DFT results

| compound | case | functional | remark | result |
|---|---|---|---|---|
| the reaction ScCp3* → ScCp2* + (Cp)* on Al/Sc-terminated Al3Sc(111) precovered with 3.4 C2H5 per nm² | 2.03 nm² cell | harmonic transition-state theory on rev-vdW-DF2 | this method missed its lab check on clean surfaces' barriers; the layer rearranges into a higher form than its reference, and a lower one may exist; only an estimate, as no saddle converged; may be too fast, as any rise to the separated fragments isn't counted | log₁₀ of the forward rate constant kf (s⁻¹) at 200 °C 11.1; log₁₀ of the forward rate constant kf (s⁻¹) at 300 °C 11.2; log₁₀ of the forward rate constant kf (s⁻¹) at 400 °C 11.2 |
| N-covered Al(100) at a coverage of 3.1 N atoms/nm², starting from the clean surface | reaction 1/2 N2(g) → N(surface), simulation cell with a 1.27 nm² cross-section parallel to the surface | rev-vdW-DF2//r²SCAN+rVV10 | r2SCAN+rVV10 missed its lab check; a rebuilt layer, which a real surface needn't reach | integral reaction energy at this coverage, averaged from zero coverage -1.64 eV; avg. reaction energy, initial coverage 0.8 nm⁻², final coverage as stated -1.78 eV |